When the He–Rh pair (neutral atoms, isolated) (projectile: Rh, target: He at rest, energy: lab frame, scattering: classical, potential: repulsive part, state: lowest found) is calculated with scalar-relativistic r2SCAN (remark: not checked against measurements), the nuclear stopping cross section (at 2671 eV) is 290 eV Å², the nuclear stopping cross section (at 8013 eV) is 456 eV Å², the nuclear stopping cross section (at 26710 eV) is 641 eV Å² and the nuclear stopping cross section (at 80129 eV) is 687 eV Å².

We ran scalar-relativistic r2SCAN on the Mg–K pair (neutral atoms, isolated) (projectile: K, target: Mg at rest, energy: lab frame, scattering: classical, potential: repulsive part, state: lowest found) (remark: not checked against measurements) and found that its nuclear stopping cross section (at 261 eV) is 397 eV Å², its nuclear stopping cross section (at 783 eV) is 594 eV Å², its nuclear stopping cross section (at 2609 eV) is 883 eV Å² and its nuclear stopping cross section (at 7826 eV) is 1100 eV Å².

When the He–Y pair (neutral atoms, isolated) (projectile: Y, target: He at rest, energy: lab frame, scattering: classical, potential: repulsive part, state: lowest found) is calculated with scalar-relativistic r2SCAN (remark: not checked against measurements), the nuclear stopping cross section (at 2321 eV) is 321 eV Å², the nuclear stopping cross section (at 6964 eV) is 467 eV Å², the nuclear stopping cross section (at 23212 eV) is 587 eV Å² and the nuclear stopping cross section (at 69636 eV) is 604 eV Å².

When an isolated pair of neutral W and Pt atoms (lowest electronic state found, classical scattering by the repulsive part of the potential, Pt striking W at rest, by laboratory energy) is calculated with scalar-relativistic r2SCAN (remark: not checked against measurements), the nuclear stopping cross section (at 206 eV) is 540 eV Å², the nuclear stopping cross section (at 618 eV) is 1110 eV Å², the nuclear stopping cross section (at 2061 eV) is 2260 eV Å² and the nuclear stopping cross section (at 6183 eV) is 4010 eV Å².

We ran scalar-relativistic r2SCAN on the Te–W pair (neutral atoms, isolated) (projectile: Te, target: W at rest, energy: lab frame, scattering: classical, potential: repulsive part, state: lowest found) (remark: not checked against measurements) and found that its nuclear stopping cross section (at 169 eV) is 472 eV Å², its nuclear stopping cross section (at 508 eV) is 911 eV Å², its nuclear stopping cross section (at 1694 eV) is 1730 eV Å² and its nuclear stopping cross section (at 5082 eV) is 2920 eV Å².

We ran scalar-relativistic r2SCAN on the Rb–Te pair (neutral atoms, isolated) (projectile: Te, target: Rb at rest, energy: lab frame, scattering: classical, potential: repulsive part, state: lowest found) (remark: not checked against measurements) and found that its nuclear stopping cross section (at 249 eV) is 675 eV Å², its nuclear stopping cross section (at 748 eV) is 1230 eV Å², its nuclear stopping cross section (at 2493 eV) is 2220 eV Å² and its nuclear stopping cross section (at 7479 eV) is 3490 eV Å².

When an isolated pair of neutral Fe and Re atoms (lowest electronic state found, classical scattering by the repulsive part of the potential, Re striking Fe at rest, by laboratory energy) is calculated with scalar-relativistic r2SCAN (remark: not checked against measurements), the nuclear stopping cross section (at 433 eV) is 597 eV Å², the nuclear stopping cross section (at 1300 eV) is 1200 eV Å², the nuclear stopping cross section (at 4334 eV) is 2370 eV Å² and the nuclear stopping cross section (at 13003 eV) is 3980 eV Å².

We ran scalar-relativistic r2SCAN on the Cu–Y pair (neutral atoms, isolated) (projectile: Cu, target: Y at rest, energy: lab frame, scattering: classical, potential: repulsive part, state: lowest found) (remark: not checked against measurements) and found that its nuclear stopping cross section (at 171 eV) is 319 eV Å², its nuclear stopping cross section (at 514 eV) is 603 eV Å², its nuclear stopping cross section (at 1715 eV) is 1140 eV Å² and its nuclear stopping cross section (at 5144 eV) is 1820 eV Å².

When the B–Br pair (neutral atoms, isolated) (projectile: Br, target: B at rest, energy: lab frame, scattering: classical, potential: repulsive part, state: lowest found) is calculated with scalar-relativistic r2SCAN (remark: not checked against measurements), the nuclear stopping cross section (at 839 eV) is 416 eV Å², the nuclear stopping cross section (at 2518 eV) is 661 eV Å², the nuclear stopping cross section (at 8392 eV) is 971 eV Å² and the nuclear stopping cross section (at 25175 eV) is 1170 eV Å².

We ran scalar-relativistic r2SCAN on an isolated pair of neutral Na and Y atoms (lowest electronic state found, classical scattering by the repulsive part of the potential, Na striking Y at rest, by laboratory energy) (remark: not checked against measurements) and found that its nuclear stopping cross section (at 126 eV) is 142 eV Å², its nuclear stopping cross section (at 378 eV) is 234 eV Å², its nuclear stopping cross section (at 1259 eV) is 387 eV Å² and its nuclear stopping cross section (at 3776 eV) is 529 eV Å².

When the Cs–Ta pair (neutral atoms, isolated) (projectile: Ta, target: Cs at rest, energy: lab frame, scattering: classical, potential: repulsive part, state: lowest found) is calculated with scalar-relativistic r2SCAN (remark: not checked against measurements), the nuclear stopping cross section (at 236 eV) is 686 eV Å², the nuclear stopping cross section (at 708 eV) is 1310 eV Å², the nuclear stopping cross section (at 2361 eV) is 2480 eV Å² and the nuclear stopping cross section (at 7084 eV) is 4170 eV Å².

When the Si–Sb pair (neutral atoms, isolated) (projectile: Si, target: Sb at rest, energy: lab frame, scattering: classical, potential: repulsive part, state: lowest found) is calculated with scalar-relativistic r2SCAN (remark: not checked against measurements), the nuclear stopping cross section (at 123 eV) is 150 eV Å², the nuclear stopping cross section (at 369 eV) is 270 eV Å² and the nuclear stopping cross section (at 1231 eV) is 467 eV Å².

When an isolated pair of neutral Cu and Sr atoms (lowest electronic state found, classical scattering by the repulsive part of the potential, Sr striking Cu at rest, by laboratory energy) is calculated with scalar-relativistic r2SCAN (remark: not checked against measurements), the nuclear stopping cross section (at 238 eV) is 445 eV Å², the nuclear stopping cross section (at 714 eV) is 837 eV Å², the nuclear stopping cross section (at 2379 eV) is 1590 eV Å² and the nuclear stopping cross section (at 7137 eV) is 2490 eV Å².

When the K–Zn pair (neutral atoms, isolated) (projectile: Zn, target: K at rest, energy: lab frame, scattering: classical, potential: repulsive part, state: lowest found) is calculated with scalar-relativistic r2SCAN (remark: not checked against measurements), the nuclear stopping cross section (at 267 eV) is 431 eV Å², the nuclear stopping cross section (at 802 eV) is 741 eV Å², the nuclear stopping cross section (at 2672 eV) is 1280 eV Å² and the nuclear stopping cross section (at 8017 eV) is 1890 eV Å².

We ran scalar-relativistic r2SCAN on the Ne–Hf pair (neutral atoms, isolated) (projectile: Hf, target: Ne at rest, energy: lab frame, scattering: classical, potential: repulsive part, state: lowest found) (remark: not checked against measurements) and found that its nuclear stopping cross section (at 985 eV) is 584 eV Å², its nuclear stopping cross section (at 2954 eV) is 1040 eV Å², its nuclear stopping cross section (at 9845 eV) is 1820 eV Å² and its nuclear stopping cross section (at 29535 eV) is 2720 eV Å².

We ran scalar-relativistic r2SCAN on the Cl–Nb pair (neutral atoms, isolated) (projectile: Nb, target: Cl at rest, energy: lab frame, scattering: classical, potential: repulsive part, state: lowest found) (remark: not checked against measurements) and found that its nuclear stopping cross section (at 362 eV) is 578 eV Å², its nuclear stopping cross section (at 1086 eV) is 1050 eV Å², its nuclear stopping cross section (at 3621 eV) is 1750 eV Å² and its nuclear stopping cross section (at 10862 eV) is 2520 eV Å².

We ran scalar-relativistic r2SCAN on the Li–N pair (neutral atoms, isolated) (projectile: N, target: Li at rest, energy: lab frame, scattering: classical, potential: repulsive part, state: lowest found) (remark: not checked against measurements) and found that its nuclear stopping cross section (at 302 eV) is 99.5 eV Å², its nuclear stopping cross section (at 905 eV) is 133 eV Å², its nuclear stopping cross section (at 3018 eV) is 150 eV Å² and its nuclear stopping cross section (at 9055 eV) is 123 eV Å².

When the H–Sc pair (neutral atoms, isolated) (projectile: H, target: Sc at rest, energy: lab frame, scattering: classical, potential: repulsive part, state: lowest found) is calculated with scalar-relativistic r2SCAN (remark: not checked against measurements), the nuclear stopping cross section (at 102 eV) is 3.56 eV Å², the nuclear stopping cross section (at 307 eV) is 4.66 eV Å², the nuclear stopping cross section (at 1022 eV) is 4.67 eV Å² and the nuclear stopping cross section (at 3067 eV) is 3.70 eV Å².

When an isolated pair of neutral Co and Nb atoms (lowest electronic state found, classical scattering by the repulsive part of the potential, Co striking Nb at rest, by laboratory energy) is calculated with scalar-relativistic r2SCAN (remark: not checked against measurements), the nuclear stopping cross section (at 163 eV) is 277 eV Å², the nuclear stopping cross section (at 490 eV) is 542 eV Å², the nuclear stopping cross section (at 1634 eV) is 1050 eV Å² and the nuclear stopping cross section (at 4903 eV) is 1670 eV Å².

When the C–Ar pair (neutral atoms, isolated) (projectile: Ar, target: C at rest, energy: lab frame, scattering: classical, potential: repulsive part, state: lowest found) is calculated with scalar-relativistic r2SCAN (remark: not checked against measurements), the nuclear stopping cross section (at 433 eV) is 318 eV Å², the nuclear stopping cross section (at 1298 eV) is 513 eV Å², the nuclear stopping cross section (at 4326 eV) is 676 eV Å² and the nuclear stopping cross section (at 12978 eV) is 775 eV Å².

We ran scalar-relativistic r2SCAN on the Kr–Tl pair (neutral atoms, isolated) (projectile: Tl, target: Kr at rest, energy: lab frame, scattering: classical, potential: repulsive part, state: lowest found) (remark: not checked against measurements) and found that its nuclear stopping cross section (at 344 eV) is 778 eV Å², its nuclear stopping cross section (at 1032 eV) is 1470 eV Å², its nuclear stopping cross section (at 3439 eV) is 2790 eV Å² and its nuclear stopping cross section (at 10317 eV) is 4560 eV Å².

When an isolated pair of neutral N and I atoms (lowest electronic state found, classical scattering by the repulsive part of the potential, N striking I at rest, by laboratory energy) is calculated with scalar-relativistic r2SCAN (remark: not checked against measurements), the nuclear stopping cross section (at 111 eV) is 62.8 eV Å², the nuclear stopping cross section (at 333 eV) is 109 eV Å², the nuclear stopping cross section (at 1110 eV) is 172 eV Å² and the nuclear stopping cross section (at 3331 eV) is 229 eV Å².

We ran scalar-relativistic r2SCAN on the Se–Cs pair (neutral atoms, isolated) (projectile: Se, target: Cs at rest, energy: lab frame, scattering: classical, potential: repulsive part, state: lowest found) (remark: not checked against measurements) and found that its nuclear stopping cross section (at 159 eV) is 406 eV Å², its nuclear stopping cross section (at 478 eV) is 743 eV Å², its nuclear stopping cross section (at 1594 eV) is 1340 eV Å² and its nuclear stopping cross section (at 4783 eV) is 2100 eV Å².

We ran scalar-relativistic r2SCAN on the Sn–Pt pair (neutral atoms, isolated) (projectile: Pt, target: Sn at rest, energy: lab frame, scattering: classical, potential: repulsive part, state: lowest found) (remark: not checked against measurements) and found that its nuclear stopping cross section (at 264 eV) is 703 eV Å², its nuclear stopping cross section (at 793 eV) is 1400 eV Å², its nuclear stopping cross section (at 2643 eV) is 2690 eV Å² and its nuclear stopping cross section (at 7930 eV) is 4560 eV Å².

We ran scalar-relativistic r2SCAN on the Pd–In pair (neutral atoms, isolated) (projectile: In, target: Pd at rest, energy: lab frame, scattering: classical, potential: repulsive part, state: lowest found) (remark: not checked against measurements) and found that its nuclear stopping cross section (at 208 eV) is 550 eV Å², its nuclear stopping cross section (at 624 eV) is 1070 eV Å², its nuclear stopping cross section (at 2079 eV) is 1980 eV Å² and its nuclear stopping cross section (at 6237 eV) is 3280 eV Å².

We ran scalar-relativistic r2SCAN on an isolated pair of neutral Cu and Ga atoms (lowest electronic state found, classical scattering by the repulsive part of the potential, Ga striking Cu at rest, by laboratory energy) (remark: not checked against measurements) and found that its nuclear stopping cross section (at 210 eV) is 373 eV Å², its nuclear stopping cross section (at 629 eV) is 713 eV Å², its nuclear stopping cross section (at 2097 eV) is 1270 eV Å² and its nuclear stopping cross section (at 6292 eV) is 1930 eV Å².

We ran scalar-relativistic r2SCAN on the Ne–W pair (neutral atoms, isolated) (projectile: W, target: Ne at rest, energy: lab frame, scattering: classical, potential: repulsive part, state: lowest found) (remark: not checked against measurements) and found that its nuclear stopping cross section (at 1011 eV) is 595 eV Å², its nuclear stopping cross section (at 3033 eV) is 1060 eV Å², its nuclear stopping cross section (at 10110 eV) is 1860 eV Å² and its nuclear stopping cross section (at 30330 eV) is 2780 eV Å².

When the Ga–Br pair (neutral atoms, isolated) (projectile: Ga, target: Br at rest, energy: lab frame, scattering: classical, potential: repulsive part, state: lowest found) is calculated with scalar-relativistic r2SCAN (remark: not checked against measurements), the nuclear stopping cross section (at 187 eV) is 365 eV Å², the nuclear stopping cross section (at 562 eV) is 680 eV Å², the nuclear stopping cross section (at 1873 eV) is 1280 eV Å² and the nuclear stopping cross section (at 5618 eV) is 1980 eV Å².

We ran scalar-relativistic r2SCAN on the Fe–Ge pair (neutral atoms, isolated) (projectile: Fe, target: Ge at rest, energy: lab frame, scattering: classical, potential: repulsive part, state: lowest found) (remark: not checked against measurements) and found that its nuclear stopping cross section (at 177 eV) is 312 eV Å², its nuclear stopping cross section (at 531 eV) is 585 eV Å², its nuclear stopping cross section (at 1769 eV) is 1020 eV Å² and its nuclear stopping cross section (at 5307 eV) is 1550 eV Å².

We ran scalar-relativistic r2SCAN on the P–Mn pair (neutral atoms, isolated) (projectile: Mn, target: P at rest, energy: lab frame, scattering: classical, potential: repulsive part, state: lowest found) (remark: not checked against measurements) and found that its nuclear stopping cross section (at 277 eV) is 381 eV Å², its nuclear stopping cross section (at 832 eV) is 689 eV Å², its nuclear stopping cross section (at 2774 eV) is 1110 eV Å² and its nuclear stopping cross section (at 8321 eV) is 1520 eV Å².

We ran scalar-relativistic r2SCAN on the Mo–In pair (neutral atoms, isolated) (projectile: Mo, target: In at rest, energy: lab frame, scattering: classical, potential: repulsive part, state: lowest found) (remark: not checked against measurements) and found that its nuclear stopping cross section (at 184 eV) is 480 eV Å², its nuclear stopping cross section (at 551 eV) is 897 eV Å², its nuclear stopping cross section (at 1836 eV) is 1680 eV Å² and its nuclear stopping cross section (at 5507 eV) is 2750 eV Å².

We ran scalar-relativistic r2SCAN on the Mn–Cs pair (neutral atoms, isolated) (projectile: Mn, target: Cs at rest, energy: lab frame, scattering: classical, potential: repulsive part, state: lowest found) (remark: not checked against measurements) and found that its nuclear stopping cross section (at 141 eV) is 264 eV Å², its nuclear stopping cross section (at 424 eV) is 491 eV Å², its nuclear stopping cross section (at 1413 eV) is 881 eV Å² and its nuclear stopping cross section (at 4240 eV) is 1390 eV Å².